We ran r²SCAN on dimorphite (tetraarsenic trisulfide) and found that its polycrystalline shear modulus G is 3.42 GPa, its Young's modulus of a randomly oriented polycrystal is 8.58 GPa, its polycrystalline Poisson's ratio ν is 0.254, its stiffness matrix element C11 is 12.1 GPa, its stiffness matrix element C12 is 4.4 GPa and its stiffness matrix element C13 is 4.3 GPa.